{"compound": "amorphous Al2O3 surface bearing 7.2 OH groups per nm²", "system": "reaction O-H* + MoO2Cl2 → O-MoO2Cl* + HCl at a full inhibitor layer of (diethylamino)trimethylsilane (bound by SiMe3(NEt2) + H* → SiC3H9* + C4H11N; 2.7 per nm²), less one molecule per cell,, 1.11 nm² surface unit cell, gas-phase pressure of 10 Pa", "method": "transition-state theory on optB88-vdW//r2SCAN+rVV10", "remark": "not checked against measurements; one patch of a glass that a learned potential made; the slab has a lower form; with estimated vibrations", "log10 of the net rate per site in s⁻¹, ignoring competing reactions (250 °C)": 0.3, "log10 of the net rate per site in s⁻¹, ignoring competing reactions (400 °C)": 0.0, "log10 of the net rate per site in s⁻¹, ignoring competing reactions (550 °C)": -0.1}